DFT results

the gas-phase ligand exchange Ru(C2H5)Cp(CO)2 + SiH2Cl2 → RuCpCl(CO)2 + SiH2ClCH2CH3 was studied in PBE0-D3(BJ)//ωB97X-D3(BJ) (remark: not checked against measurements; part of the path wasn't followed, so the barrier may be higher), where its activation enthalpy at 298 K relative to the separated reactants on the singlet surface equals 126.4 kJ mol⁻¹.

Within r²SCAN+rVV10//PBE0-D3(BJ), the gas-phase reaction MoO2(acac)2 → MoO2(CH3C(O)CHC(CH2)O) + Hacac (Hacac: acetylacetone (enol), acac: acetylacetonate) (remark: the same calculation in ωB97M-V missed its lab check on main-group barriers; the saddle lies below the separated products) is found to have an enthalpy barrier at 298 K for one step of 156.3 kJ mol⁻¹.

Within ωB97M-V//ωB97X-D3(BJ), the gas-phase abstraction pathway from In(CH₃)₃ + CH₃ to In(CH₂)(CH₃)₂ + CH₄ (remark: this method missed its lab check on activation energies) is found to have a doublet TS enthalpy relative to isolated reactants (T = 298 K) of 50.4 kJ mol⁻¹.

the gas-phase reaction SiMe3(NHSiMe3) + NH3 → SiMe3(NH2) + SiMe3(NH2) was studied in ωB97M-V//PBE0-D3(BJ) (remark: not checked against measurements; the barrier from the reactants' complex may be much higher), where its single-step enthalpy barrier at 298 K from separated reactants equals 164.0 kJ mol⁻¹, its ΔG‡ (298 K, 1 bar), one step, relative to separated reactants equals 213 kJ mol⁻¹, its ΔG‡ (500 K, 1 bar), one step, relative to separated reactants equals 246 kJ mol⁻¹ and its ΔG‡ (700 K, 1 bar), one step, relative to separated reactants equals 280 kJ mol⁻¹.

the gas-phase reaction In(NMe2)3 + NH3 → In(NH2)(NMe2)2 + HNMe2 was studied in PBE0-D3(BJ) (remark: not checked against measurements; the saddle lies below the separated products; the reactants first form a complex; the barrier from the reactants' complex may be much higher), where its single-step enthalpy barrier at 298 K from separated reactants equals -29.4 kJ mol⁻¹ and its ΔS‡ (298 K, 1 bar), one step, relative to separated reactants equals -155 J/(mol K).

the gas-phase reaction Se(NiPr2)2 → SeH(NiPr2) + iPrN=CMe2 was studied in CCSD(T)//PBE0-D3(BJ) (remark: not checked against measurements), where its one-step enthalpic barrier at 298 K equals 153.4 kJ mol⁻¹.

Within rev-vdW-DF2//PBE0-D3(BJ), the gas-phase reaction SiCl2(CH3)2 → SiCl(CH2)(CH3) + HCl (remark: the same calculation in ωB97M-V missed its lab check on main-group barriers; the saddle lies below the separated products) is found to have an enthalpy barrier at 298 K for one step of 288.0 kJ mol⁻¹.

Within ωB97M-V//PBE0-D3(BJ), the gas-phase reaction AlH2(OMe) → AlH3 + HCHO (remark: not checked against measurements; the saddle lies below the separated products) is found to have a one-step enthalpic barrier at 298 K of 183.4 kJ mol⁻¹, a single-step Gibbs free energy barrier at 298 K and 1 bar of 184 kJ mol⁻¹, a single-step Gibbs free energy barrier at 500 K and 1 bar of 185 kJ mol⁻¹ and a single-step Gibbs free energy barrier at 700 K and 1 bar of 185 kJ mol⁻¹.

Within r²SCAN-D4//ωB97X-D3(BJ), AlH(CH₃)₂ + HI → AlH(CH₃)I + CH₄ (gas-phase protonolysis) (remark: the same calculation in ωB97M-V missed its lab check on activation energies) is found to have an activation enthalpy at 298 K relative to the separated reactants on the singlet surface of -15.3 kJ mol⁻¹.

the gas-phase reaction Si2H6 → SiH3SiH + H2 was studied in ωB97M-V//PBE0-D3(BJ) (remark: this method missed its lab check on main-group barriers; the saddle lies below the separated products), where its enthalpy barrier at 298 K for one step equals 208.9 kJ mol⁻¹.

the gas-phase abstraction Ru(PhEt)(chd) + OH → Ru(cyclo[C(CHCH3)CHCHCHCHCH])(chd) + H2O (PhEt: ethylbenzene, chd: 1,3-cyclohexadiene) was studied in ωB97M-V//ωB97X-D3(BJ) (remark: this method missed its lab check on activation energies), where its doublet TS enthalpy relative to isolated reactants (T = 298 K) equals -54.9 kJ mol⁻¹.

the homogeneous gas reaction WO₂Cl₂ + SiH₂Cl₂ → WO(SiH₂ClO)Cl₃ (addition route) was studied in r²SCAN-D4//ωB97X-D3(BJ) (remark: not checked against measurements), where its activation enthalpy at 298 K relative to the separated reactants on the singlet surface equals 38.8 kJ mol⁻¹.

the gas-phase reaction PH2(SH) → PH + H2S was studied in r²SCAN-D4//PBE0-D3(BJ) (remark: not checked against measurements; the products need a change of spin), where its one-step enthalpic barrier at 298 K equals 235.8 kJ mol⁻¹.

the gas-phase reaction Si(nPr)Cl3 → SiHCl3 + propene was studied in PBE0-D3(BJ) (remark: not checked against measurements), where its one-step enthalpic barrier at 298 K equals 309.5 kJ mol⁻¹ and its STS − S_reactants at 298 K and 1 bar, single step equals -4 J/(mol K).

Within r²SCAN-D4//PBE0-D3(BJ), the gas-phase reaction RhCp(cod) + H2 → RhH(cod) + CpH (cod: 1,5-cyclooctadiene) (remark: not checked against measurements; the saddle lies below the separated products; oxidative addition wasn't searched) is found to have a single-step enthalpy barrier at 298 K from separated reactants of 132.2 kJ mol⁻¹.

Within PBE0-D3(BJ)//ωB97X-D3(BJ), the gas-phase reaction HfCl4 + cyclo[OSiH2OSiH2OSiH2] → Hf(OSiH2OSiH2OSiH2Cl)Cl3 (second reactant: a molecular model of a siloxane ring of three Si; surface modeled: silica) (remark: not checked against measurements) is found to have an activation enthalpy at 298 K relative to the separated reactants on the singlet surface of 38.3 kJ mol⁻¹.

Within ωB97M(2)//PBE0-D3(BJ), the gas-phase reaction Sb(NHMe)3 → SbH(NHMe)2 + HN=CH2 (remark: not checked against measurements) is found to have a one-step enthalpic barrier at 298 K of 207.6 kJ mol⁻¹.

the gas-phase reaction In(NMe2)3 + H2O → In(NMe2)2(OH) + HNMe2 was studied in r²SCAN-D4//PBE0-D3(BJ) (remark: not checked against measurements; the saddle lies below the separated products; the reactants first form a complex; the barrier from the reactants' complex may be much higher), where its single-step enthalpy barrier at 298 K from separated reactants equals -57.3 kJ mol⁻¹.

Within ωB97M-V//ωB97X-D3(BJ), the gas-phase oxidative addition CuCp + NH3 → CuH(NH2)Cp (remark: this method missed its lab check on activation energies) is found to have an enthalpy of activation at 298 K (triplet pathway, from separated reactants) of 240.6 kJ mol⁻¹.

Within PBE0-D3(BJ)//ωB97X-D3(BJ), the gas-phase reaction WF6 + Si(OOH)(OSiH3)3 → W(OOSi(OSiH3)3)F5 + HF (second reactant: a molecular model of a hydroperoxide; surface modeled: silica) (remark: not checked against measurements) is found to have an activation enthalpy at 298 K relative to the separated reactants on the singlet surface of 69.8 kJ mol⁻¹.

the gas-phase reaction SrCp2 + H2O → SrCp(OH) + CpH was studied in ωB97M(2)//PBE0-D3(BJ) (remark: not checked against measurements; the saddle lies below the separated products; the barrier from the reactants' complex may be much higher), where its single-step enthalpy barrier at 298 K from separated reactants equals 19.9 kJ mol⁻¹.

the gas-phase reaction Ge(Me-amd)2 + H2O → Ge(OH)(Me-amd) + HMe-amd (Me-amd: N,N'-dimethylacetamidinato) was studied in CCSD(T)//PBE0-D3(BJ) (remark: not checked against measurements; the barrier from the reactants' complex may be much higher), where its single-step enthalpy barrier at 298 K from separated reactants equals 35.9 kJ mol⁻¹.

Within PBE0-D3(BJ)//ωB97X-D3(BJ), the gas-phase oxidative addition Ru(C2H5)Cp(CO) + SiH2Cl2 → RuH(SiHCl2)(C2H5)Cp(CO) (remark: the same calculation in ωB97M-V missed its lab check on activation energies) is found to have an activation enthalpy at 298 K relative to the separated reactants on the singlet surface of 38.1 kJ mol⁻¹.

the gas-phase abstraction pathway from MoCl₄ + CH₃ to MoCl₃ + CH₃Cl was studied in CCSD(T)//ωB97X-D3(BJ) (remark: the same calculation in ωB97M-V missed its lab check on activation energies; its basis overbinds saddles with such heavy atoms, so the barrier is probably too low), where its enthalpy of activation at 298 K relative to the separated reactants on the quartet path equals 40.4 kJ mol⁻¹.

the gas-phase abstraction TiBr4 + CH3 → TiBr3 + CH3Br was studied in r²SCAN-D4//ωB97X-D3(BJ) (remark: the same calculation in ωB97M-V missed its lab check on activation energies; the saddle lies below the separated products), where its doublet TS enthalpy relative to isolated reactants (T = 298 K) equals 16.8 kJ mol⁻¹.

Within CCSD(T)//PBE0-D3(BJ), the gas-phase reaction Al(CH2CHCH2)Cl2 → Al(CH2CHCH)Cl + HCl (remark: the same calculation in ωB97M-V missed its lab check on main-group barriers; the saddle lies below the separated products) is found to have an enthalpy barrier at 298 K for one step of 225.2 kJ mol⁻¹.

Within PW6B95-D3(BJ)//ωB97X-D3(BJ), the oxidative addition Co(CO)₃(g) + CH₃CH₂I(g) → Co(C₂H₅)I(CO)₃(g) (remark: the same calculation in ωB97M-V missed its lab check on activation energies; backside and radical paths weren't searched) is found to have a doublet TS enthalpy relative to isolated reactants (T = 298 K) of 52.9 kJ mol⁻¹.

Within ωB97M-V//PBE0-D3(BJ), the gas-phase reaction Sr(iPr-amd)2 + H2O → Sr(OH)(iPr-amd) + HiPr-amd (iPr-amd: N,N'-diisopropylacetamidinato) (remark: not checked against measurements; the saddle lies below the separated products; the reactants first form a complex; the barrier from the reactants' complex may be much higher) is found to have a single-step enthalpy barrier at 298 K from separated reactants of -75.2 kJ mol⁻¹, a ΔG‡ (298 K, 1 bar), one step, relative to separated reactants of -26 kJ mol⁻¹, a ΔG‡ (500 K, 1 bar), one step, relative to separated reactants of 9 kJ mol⁻¹ and a ΔG‡ (700 K, 1 bar), one step, relative to separated reactants of 42 kJ mol⁻¹.

the gas-phase ligand-exchange reaction AlCl₃ + SiH₂I₂ → AlCl₂I + SiH₂ClI was studied in r²SCAN-D4//ωB97X-D3(BJ) (remark: not checked against measurements), where its activation enthalpy at 298 K relative to the separated reactants on the singlet surface equals 32.1 kJ mol⁻¹.

the gas-phase ligand-exchange reaction SiH₂Cl₂ + AlI₃ → SiHCl₂I + AlHI₂ was studied in PW6B95-D3(BJ)//ωB97X-D3(BJ) (remark: not checked against measurements; the saddle lies below the separated products), where its activation enthalpy at 298 K relative to the separated reactants on the singlet surface equals 63.0 kJ mol⁻¹.

Within ωB97M-V//PBE0-D3(BJ), the gas-phase reaction HfCp2Cl2 + HF → HfCp2FCl + HCl (remark: not checked against measurements; the barrier from the reactants' complex may be much higher) is found to have a single-step enthalpy barrier at 298 K from separated reactants of 17.8 kJ mol⁻¹, a ΔG‡ (298 K, 1 bar), one step, relative to separated reactants of 64 kJ mol⁻¹, a ΔG‡ (500 K, 1 bar), one step, relative to separated reactants of 96 kJ mol⁻¹ and a ΔG‡ (700 K, 1 bar), one step, relative to separated reactants of 128 kJ mol⁻¹.

Within CCSD(T)//PBE0-D3(BJ), the gas-phase reaction Sn(NEt2)2 → SnH(NEt2) + EtN=CHMe (remark: not checked against measurements) is found to have a one-step enthalpic barrier at 298 K of 121.5 kJ mol⁻¹.